Simulation summary

At the DFT (r2SCAN) level, Mo6PtGe in Pm-3 shows an absorptive part of the interband relative permittivity at 3 eV of 25 and an absorptive part of the interband relative permittivity at 5 eV of 11.
At the DFT (r2SCAN) level, Rb3NiO2 in P4_12_12 shows a NV (300 K) of 6.6e+20 cm⁻³, an E(VB) − E(VB−1) in the spin channel of the valence-band maximum of 0.00 eV and a magnitude of the VBM offset between spin channels of 0.49 eV.
According to r²SCAN+U, SrFe2(SO3)4 in P2/m has a largest local spin moment inside an integration sphere of 4.02 μB.
According to DFT (r2SCAN), NaLa3SiS7 in P6_3 has a Na-site Vzz of 0.47 ×10²¹ V/m², a ηQ(Na) of 0.00, a magnitude of CQ(Na) of 1.19 MHz, a Na NQR frequency ν_NQR (highest line) of 0.597 MHz, a La-site Vzz of 7.85 ×10²¹ V/m² and a ηQ(La) of 0.99.